DFT results

* amorphous In-Ga-Zn oxide (In:Ga:Zn = 2:1:1), In atom (bonded to 5 O; to 6 O without the defect; 3.67 Å from the defect) at interstitial H (charge -1; as H on metal; nearest metals Zn at 1.6 Å, In at 1.8 Å, In at 3.2 Å, In at 3.4 Å and Ga at 3.5 Å): LAK on r²SCAN geometries (remark: such values missed their lab check, which had only other elements; a learned potential made the glass; usually not the lowest form at this charge; includes a lasting rearrangement of the glass) quadrupole coupling C_Q of ¹¹⁵In 352 MHz
* P42/nmc ZrO2 containing 6.25 cation% Y, compensating O vacancies on 1.56% and further uncompensated O vacancies on 1.56% of the O sites, stress-free, one quasi-random Zr30Y2O62 cell: PBEsol (remark: not checked against measurements) shortest edge of the pseudocubic cell 5.080 Å, middle edge of the pseudocubic cell 5.090 Å, longest edge of the pseudocubic cell 5.155 Å
* LaF3(0001), reaction La(OCH3)* + F* + CH3OH(g) → La(OCH3)2* + HF(g) at a top La atom (originally bonded to 9 F), 1.33 nm² cell: rev-vdW-DF2//r²SCAN+rVV10 (remark: not checked against measurements) reaction energy of the ligand's uptake 0.48 eV
* aqueous cleavage of the Ge-O bond of GeH2(GeH3)-OH (a cluster model of germanium) by HF with H3O⁺, 3 further explicit waters, etchant at 1 mol/L, its parts already together, associative path: r²SCAN-D4/SMD//B3LYP-D4 (remark: this method missed its lab check; the change with temperature is unreliable; rough, as its top isn't a saddle) log10 of the Eyring rate per bond in s⁻¹ (80 °C, 1 mol/L of preassociated etchant) 8.8